At the r²SCAN+rVV10 level, (0001)-oriented wurtzite Al$_{0.67}$Sc$_{0.33}$N between shorted (110)-oriented tungsten electrodes (8 cation planes thick, ordered alloy with zigzag chains of the rarer cation, bcc W strained to fit the film, abrupt single-domain model, with 1/3 N removed for each outermost cation at its top interface, polarized away from the top interface) (remark: not checked against measurements) shows an out-of-plane zero-field polarization of the structure in the film's middle (counted from the layered hexagonal structure) of 109.3 μC/cm², an electric displacement field in the film's middle of 110.8 μC/cm², an out-of-plane strain in the film's middle (relative to the bulk at the same in-plane lattice) of 0.4 % and a mean out-of-plane polar cation-anion offset in the bulk of 0.50 Å.

At the r²SCAN+rVV10 level, a shorted capacitor of wurtzite Al0.67Sc0.33N (0001) on Pt(111) and under W(110) (8 cation planes thick, ordered alloy with zigzag chains of the rarer cation, fcc Pt and bcc W strained to fit the film, abrupt single-domain model, polarized toward the top interface) (remark: not checked against measurements; an electrode reconstructed) shows an out-of-plane zero-field polarization of the structure in the film's middle (counted from the layered hexagonal structure) of 104.2 μC/cm², an electric displacement field in the film's middle of 103.1 μC/cm² and an out-of-plane strain in the film's middle (relative to the bulk at the same in-plane lattice) of -0.3 %.

According to r²SCAN+rVV10, (001)-oriented polar orthorhombic Hf$_{0.5}$Zr$_{0.5}$O$_{2}$ (space group Pca2_1) between short-circuited (110)-oriented tungsten electrodes (8 cation planes thick, ordered alloy, bcc W strained to fit the film, abrupt single-domain model, polarization counted from cubic fluorite, with Ti in place of the metal of the electrode's first plane at its top interface, polarized toward the top interface) (remark: not checked against measurements; a band edge is near the Fermi level in r2SCAN+rVV10, so carriers may spill into the film) has an out-of-plane zero-field polarization of the structure in the film's middle (counted from cubic fluorite) of 43.0 μC/cm² and an electric displacement field in the film's middle of 40.1 μC/cm².

At the r²SCAN+rVV10 level, a ferroelectric o-phase (Pca21) Hf$_{0.5}$Zr$_{0.5}$O$_{2}$ (001) layer between two grounded O-terminated RuO$_{2}$ (100) contacts (6 cation planes thick, ordered alloy, rutile RuO2 strained to fit the film, abrupt single-domain model, polarization counted from cubic fluorite, polarity named as it started) (remark: not checked against measurements; rough, as the film has no bulk-like middle; the film distorted out of its phase) shows an out-of-plane zero-field polarization of the structure in the film's middle (counted from cubic fluorite) of 10.5 μC/cm² and an out-of-plane strain in the film's middle (relative to the bulk at the same in-plane lattice) of 1.3 %.

At the r²SCAN+rVV10 level, (0001)-oriented wurtzite Al$_{0.67}$Sc$_{0.33}$N between shorted (111)-oriented platinum electrodes (8 cation planes thick, ordered alloy with zigzag chains of the rarer cation, fcc Pt strained to fit the film, abrupt single-domain model, with Ti in place of the metal of the electrode's first plane at its top interface, polarized toward the top interface) (remark: not checked against measurements; an electrode reconstructed) shows an out-of-plane zero-field polarization of the structure in the film's middle (counted from the layered hexagonal structure) of 100.5 μC/cm², an electric displacement field in the film's middle of 98.0 μC/cm² and an out-of-plane strain in the film's middle (relative to the bulk at the same in-plane lattice) of -0.6 %.

At the r²SCAN+rVV10 level, a short-circuited Pt(001)/BaTiO$_{3}$(001)/Pt(001) capacitor with a tetragonal P4mm film (17 cation planes thick, ending in BaO, fcc Pt strained to fit the film, abrupt single-domain model, with Sr in place of all the outermost cations at its top interface, polarized away from the top interface) (remark: not checked against measurements) shows an out-of-plane zero-field polarization of the structure in the film's middle of 36.6 μC/cm², an electric displacement field in the film's middle of 37.0 μC/cm², an out-of-plane strain in the film's middle (relative to the bulk at the same in-plane lattice) of 0.2 % and a mean out-of-plane polar cation-anion offset in the bulk of 0.14 Å.

According to r²SCAN+rVV10, a monoclinic P21/c Hf$_{0.5}$Zr$_{0.5}$O$_{2}$ (001) film sandwiched between short-circuited Pt(110) electrodes (8 cation planes thick, ordered alloy, clamped to the polar phase's lattice, twofold axis a along the polar phase's long axis, fcc Pt strained to fit the film, abrupt single-domain model) (remark: not checked against measurements; the electrode is strained by up to 5.7%; an electrode reconstructed) has an out-of-plane zero-field polarization of the structure in the film's middle (counted from cubic fluorite) of 0.0 μC/cm², an electric displacement field in the film's middle of 0.0 μC/cm² and an out-of-plane strain in the film's middle (relative to the bulk at the same in-plane lattice) of 0.3 %.

According to r²SCAN+rVV10, a ferroelectric o-phase (Pca21) HfO$_{2}$ (001) layer between two grounded Ti-terminated TiN (111) contacts (8 cation planes thick, rock-salt TiN strained to fit the film, abrupt single-domain model, polarization counted from cubic fluorite, with 1 O added for each outermost cation at its top interface, polarized away from the top interface) (remark: not checked against measurements) has an out-of-plane zero-field polarization of the structure in the film's middle (counted from cubic fluorite) of 52.0 μC/cm², an electric displacement field in the film's middle of 51.4 μC/cm², an out-of-plane strain in the film's middle (relative to the bulk at the same in-plane lattice) of -0.1 % and a mean out-of-plane polar cation-anion offset in the bulk of 0.29 Å.

According to r²SCAN+rVV10, a short-circuited stack of SrO-terminated SrRuO$_{3}$(001) bottom electrode, tetragonal P4mm PbTiO$_{3}$ (001) film and Ag(001) top electrode (17 cation planes thick, ending in TiO2, cubic perovskite SrRuO3 and fcc Ag strained to fit the film, abrupt single-domain model, polarized away from the top interface) (remark: not checked against measurements; the top electrode is strained by up to 5.0%; carriers spilled into the film in r2SCAN+rVV10, so barriers and fields reflect a pinned band edge, not the interface) has an out-of-plane zero-field polarization of the structure in the film's middle of 68.2 μC/cm².

At the r²SCAN+rVV10 level, a shorted capacitor of wurtzite Al0.67Sc0.33N (0001) between Mo(110) electrodes (8 cation planes thick, ordered alloy with zigzag chains of the rarer cation, bcc Mo strained to fit the film, abrupt single-domain model, with 1/3 N added for each outermost cation at its top interface, polarized away from the top interface) (remark: not checked against measurements; an electrode reconstructed) shows an out-of-plane zero-field polarization of the structure in the film's middle (counted from the layered hexagonal structure) of 108.0 μC/cm², an electric displacement field in the film's middle of 108.7 μC/cm² and an out-of-plane strain in the film's middle (relative to the bulk at the same in-plane lattice) of 0.2 %.